crystal & symmetry & method & shear modulus [GPa] & Young's modulus [GPa] & Poisson ratio & density [g/cm³] & hydrostatic bulk modulus [GPa] & universal anisotropy index \\
\hline
ErCo(CN)$_6$·4H$_2$O & Cmcm & r2SCAN+rVV10 & 16.2 & 43.4 & 0.34 & 2.53 & 44.3 & 0.51 \\
SrPdAgAs$_2$ & P4/nmm & DFT (r2SCAN) & 30.7 & 81.9 & 0.33 & 7.13 & 81.2 & 0.22 \\